DFT results

formula  space group  method  result
Pd8Se2S  C2/m  r2SCAN meta-GGA  interband contribution to ε2 at 3 eV 13; interband contribution to ε2 at 5 eV 5.4
Mn-Cu-Zn compound MnCuZn4  No. 123  r2SCAN meta-GGA  interband contribution to ε2 at 0.5 eV 41; interband contribution to ε2 at 0.75 eV 38; interband contribution to ε2 at 1 eV 24; interband contribution to ε2 at 1.25 eV 22; interband contribution to ε2 at 1.5 eV 15; interband contribution to ε2 at 2 eV 17
hafnium silver nitride (Hf3AgN)  No. 63  r2SCAN meta-GGA  interband contribution to ε2 at 0.5 eV 34; interband contribution to ε2 at 0.75 eV 24; interband contribution to ε2 at 1 eV 28; interband contribution to ε2 at 1.25 eV 23; interband contribution to ε2 at 1.5 eV 19; interband contribution to ε2 at 2 eV 19
TlAuSnTe2  P2/c  r²SCAN+rVV10  interband contribution to ε2 at 3 eV 16; interband contribution to ε2 at 5 eV 6.8
La-Co-In compound La7Co2In3  No. 65  r2SCAN meta-GGA  interband contribution to ε2 at 3 eV 13; interband contribution to ε2 at 5 eV 6.6
Ba-Sr-Cu-Sn compound BaSrCu2Sn4  No. 38  r2SCAN meta-GGA  interband contribution to ε2 at 3 eV 14; interband contribution to ε2 at 5 eV 6.4
magnesium palladium antimonide (MgPd4Sb2)  No. 123  r2SCAN meta-GGA  interband contribution to ε2 at 0.5 eV 57; interband contribution to ε2 at 0.75 eV 18; interband contribution to ε2 at 1 eV 7.7; interband contribution to ε2 at 1.25 eV 4.0; interband contribution to ε2 at 1.5 eV 2.6; interband contribution to ε2 at 2 eV 3.3
Hf4GaAl  P4/mcc  r2SCAN meta-GGA  interband contribution to ε2 at 3 eV 13; interband contribution to ε2 at 5 eV 7.8
molybdenum chromium boride (MoCr2B4)  No. 71  r2SCAN meta-GGA  interband contribution to ε2 at 0.5 eV 88; interband contribution to ε2 at 0.75 eV 62; interband contribution to ε2 at 1 eV 46; interband contribution to ε2 at 1.25 eV 48; interband contribution to ε2 at 1.5 eV 37; interband contribution to ε2 at 2 eV 22
calcium iridium phosphide (Ca4Ir8P7)  No. 11  r2SCAN meta-GGA  interband contribution to ε2 at 3 eV 11; interband contribution to ε2 at 5 eV 8.0
lanthanum nickel telluride (La2Ni2Te)  No. 187  r²SCAN+rVV10  interband contribution to ε2 at 0.5 eV 8.4; interband contribution to ε2 at 0.75 eV 8.2; interband contribution to ε2 at 1 eV 14; interband contribution to ε2 at 1.25 eV 25; interband contribution to ε2 at 1.5 eV 24; interband contribution to ε2 at 2 eV 13
La7C2Bi3  No. 65  r²SCAN+rVV10  interband contribution to ε2 at 0.5 eV 49; interband contribution to ε2 at 0.75 eV 26; interband contribution to ε2 at 1 eV 13; interband contribution to ε2 at 1.25 eV 12; interband contribution to ε2 at 1.5 eV 10; interband contribution to ε2 at 2 eV 12